Calculations on the C atom occupying a grain-boundary interstice in hcp Ru, asymmetric 22° boundary, (10 -9 -1 7)/(5 -11 6 7) (site ranked 96 of 101 from the most stable by a learned potential, 0.84 solute atoms per nm²) with RPBE (remark: not checked against measurements) yield a segregation energy vs. lowest-energy bulk site in Ru (E_seg < 0: bound) of 0.48 eV.